Task: estimate the RPBE result for a single Co adatom on fcc Co(111).
Answer: d(ad–Co), shortest, most stable site 2.27 Å, had at the global-minimum site (zero at the clean surface's outermost atom) 1.73 Å, Bader partial charge at the energetically preferred site 0.07 e, absolute Hirshfeld spin moment of the adatom at its most stable site 2.15 Bohr magnetons and energy cost of moving from the fcc to the hcp hollow -0.095 eV